DFT results

Calculations on thermal ALD of Mo on Mo(321) from MoCl5, then N2H4 (doses: 10 Pa for 2 s then 100 Pa for 10 s, with 5 s purges) with a mean-field microkinetic model on rev-vdW-DF2 (worse than guessing on published processes) (remark: this model missed its lab check; every site acts as a step edge in the model; saturation is unsure, as dense layers rebuild the surface; no growth of Mo, with solid MoCl2 favoured; that may be false, as this functional puts deposition too far uphill) yield a net per-cycle Mo growth at 100 °C of 0.00 atoms/nm², a net per-cycle Mo growth at 200 °C of 0.00 atoms/nm² and a net per-cycle Mo growth at 300 °C of 0.00 atoms/nm².